DFT results

Si dangling bond (backed by three O) with added H near the interface of nitrided SiO2 on Si(110), distance from interface 1 into the amorphous SiO₂: 6.1 Å
functional: HSE06
remark: one site in one model; a lower structure may be missing; this method missed its lab check
binding energy (positive if bound) relative to interstitial H 5.3 Å into the amorphous SiO2 (Fermi level at the VBM of Si): 2.18 eV
binding energy (positive if bound) relative to interstitial H 5.3 Å into the amorphous SiO2 (Fermi level at mid-gap of Si): 3.11 eV
binding energy (positive if bound) relative to interstitial H 5.3 Å into the amorphous SiO2 (Fermi level at the CBM of Si): 3.14 eV